Calculated properties

r2SCAN+rVV10 predicts that a substrate-free HfO2 film 8 cation layers thick, cut parallel to the (001) plane of the monoclinic P21/c crystal (with 2 adsorbed H2O per face in a 26 Å² surface unit cell) (remark: not checked against measurements) has an E_rel w.r.t. monoclinic P21/c bulk and H2O(g) at 0 K of -7.4 meV per cation.

r2SCAN on r2SCAN+rVV10 geometries predicts that a free-standing (112) film of 8 cation layers cut from tetragonal (P42/nmc) ZrO2 (indexed on a 3.6 × 3.6 × 5.2 Å cell, with 4 H2O taken up on each face per 37 Å² cell) (remark: not checked against measurements; it may have no barrier to the lower form; only metastable) has an E_rel w.r.t. monoclinic P21/c bulk and H2O(g) at 0 K of -96.0 meV per cation.

one-shot HSE06 on r2SCAN+rVV10 orbitals and geometries gives a t-Hf0.5Zr0.5O2 (112) slab in vacuum (P42/nmc, 8 cation layers) (indexing cell: 3.6 × 3.6 × 5.2 Å, cation order: alternating Hf/Zr planes, H2O coverage: 4 per 37 Å² cell on each face) (remark: not checked against measurements; it may have no barrier to the lower form; only metastable) an E_rel w.r.t. monoclinic P21/c bulk and H2O(g) at 0 K of 10.7 meV per cation.